First-principles data

Within hybrid DFT (HSE06), a complex of a silicon atom occupying a hafnium lattice site and a nitrogen atom occupying an oxygen lattice site in ferroelectric orthorhombic HfO2 (charge 0, spin 1/2, on the O site with 3 Hf at a mean 2.10 Å, about C1 symmetry, nucleus: O with 1 Si at 1.97 Å and 3 Hf at 2.14 to 2.30 Å, 2.64 Å from the atom with the most spin) (remark: this charge is never the stable one; the electron may be partly the host's own) is found to have an isotropic ¹⁷O hyperfine coupling a of -8.62 MHz, an axial ¹⁷O hyperfine coupling b (A∥ = a + 2b) of -4.15 MHz, a quadrupole coupling eQVzz/h of ¹⁷O of -1.80 MHz, a field-gradient asymmetry η of 0.61, a net spin on the atom (in its Voronoi cell) of 0.023 electrons and a net s spin on the atom (in its PAW sphere) of 0.001 electrons.
Within DFT (r2SCAN), Be on Ga's site next to P on N's site in wurtzite GaN (space group P63mc) (charge -1, atom: P with 1 Be at 2.08 Å and 3 Ga at 2.20 to 2.21 Å, part of the defect) is found to have a Bader charge of P (ground state) of -1.21 e.